- pristine W(110) surface, reaction TaCl5 → TaCl4* + Cl* (dissociative adsorption), 1.13 nm² simulation cell: r2SCAN+rVV10 ΔZPE of reaction (separated reactants → product) 0.02 eV
- amorphous mixed oxide of indium, gallium and zinc in the atomic proportions 2:1:2, O atom (bonded to 1 In, 1 Ga and 2 Zn; 3.51 Å from the defect) at an O vacancy (charge +2; the missing O was bonded to 2 In and 1 Zn; nearest metals In at 2.1 Å, In at 2.4 Å, Zn at 2.7 Å, Ga at 3.1 Å and Zn at 3.4 Å): LAK on r2SCAN geometries (remark: such values missed their lab check; a learned potential made the glass) ¹⁷O NMR quadrupolar coupling parameter C_Q -1.33 MHz
- bare (110) face of GaAs, C atom (in CH3; bonded to 3 H, and to Ga of the surface) of reacted InMe3 (split into C2H6In (on As) and CH3 (on Ga)), 0.74 nm⁻² coverage: HSE06 ΔSCF on r2SCAN+rVV10 geometries (remark: its lab check passed, but had no case like this; other products may be lower) C 1s binding energy (referenced to the vacuum level of the adsorbate-free surface, calibrated to one measured line) 288.00 eV
- Ruddlesden-Popper Sr2TiO4 with 2 Al for Ti and 1 O vacancy in 4 formula units, lowest arrangement found, stress-free, space group Cmmm: HSE06 on r2SCAN+rVV10 geometries (remark: not checked against measurements) calculated band gap Eg 2.93 eV
- hydroxylated m-ZrO2(-111) with 4.5 × 10¹⁴ bridging OH/cm², reaction O-H* + HfCp(OMe)3 → O-Hf(OMe)3* + CpH (HfCp(OMe)3 = (cyclopentadienyl)trimethoxohafnium), A = 1.33 nm², P = 10 Pa: transition-state theory on r2SCAN+rVV10 (remark: not checked against measurements) EA (Arrhenius) for volatile product desorption at 250 °C 0.58 eV, log₁₀ of the Arrhenius prefactor for desorption of the gaseous reaction product, in s⁻¹, at 250 °C 15.9, log10 k_des (k_des in s⁻¹) for the gaseous product at 250 °C 10.3
- hexagonal tantalum nitride (TaN) (space group No. 187): DFT-r2SCAN (remark: not checked against measurements) bulk ballistic conductance per unit area along [11-20] at 300 K 0.0358 ×10¹⁵ S/m²
- the reaction Ir(CH2CHCH2)3* + O* → Ir(CH2CHCH2)2(CH2CHCH)* + OH* on Ir(111): harmonic transition-state theory on r2SCAN+rVV10//rev-vdW-DF2 (remark: the same calculation in rev-vdW-DF2 missed its lab check on barriers) log₁₀(k1/s⁻¹), forward step, per site with θ = 1 for each adsorbed reactant, T = 200 °C 4.9, log₁₀(k1/s⁻¹), forward step, per site with θ = 1 for each adsorbed reactant, T = 300 °C 6.4, log₁₀(k1/s⁻¹), forward step, per site with θ = 1 for each adsorbed reactant, T = 400 °C 7.4, log10(k_rev/s⁻¹) at 300 °C, per site at unit coverages -16.7
- In(O)H → InO + H (gas phase): ωB97M-V//ωB97X-D3(BJ) (remark: not checked against measurements) D_0 2.37 eV
- gas-phase reaction ZnH(NEt2) → ZnH(NHEt) + C2H4: transition-state theory on r2SCAN-D4//PBE0-D3(BJ) (remark: not checked against measurements) log10 of the HPL rate constant k∞ in s⁻¹ at 200 °C -15.4, log10 of the HPL rate constant k∞ in s⁻¹ at 300 °C -10.3, log10 of the HPL rate constant k∞ in s⁻¹ at 400 °C -6.7
- the reaction cyclo[C(CH2CH3)(SiH)CHCHCHCH]* → (EtCp)* + SiH* on Ni/Si-terminated NiSi(111): RPBE//rev-vdW-DF2 (remark: the surface itself rearranges) activation energy (Ea) relative to the adsorbed reactant state 0.60 eV
- aqueous [Ga(C2H3N)(H2O)5]³⁺, octahedral, singlet, ligand bound by 1 N; ligand, in any protonation state: acetonitrile: B3LYP-D4/C-PCM with no outer waters Ga–N(ligand) bond length 1.999 Å, length of the shortest Ga–OH₂ bond 1.999 Å, maximum Ga–O(water) bond length 2.009 Å
- reaction Ru(Me-amd)(CO)* → Ru(Me-amd)* + CO* on Al-terminated RuAl(100), Me-amd: N,N'-dimethylacetamidinate: rev-vdW-DF2 breaking Ru-C bond distance at the TS 3.30 Å, absolute value of the transition-state imaginary frequency, frozen slab 52 cm⁻¹, Q_ads^TS (Bader, net) -2.62 e, ZPE(TS) − ZPE(reactant state) -0.06 eV